Formula; Symmetry; Functional; Remark; Pugh's ductility index (B/G); Longitudinal sound velocity [km/s]; S-wave velocity VS [km/s]; Average sound speed v_avg [km/s]; T_Debye [K]; Amorphous limit of the lattice thermal conductivity [W/m·K]
Ta₂NbTe₆; #12; r2SCAN+rVV10; metallic, and in good metals electrons carry most of the heat; 1.53; 3.00; 1.77; 1.96; 195; 0.41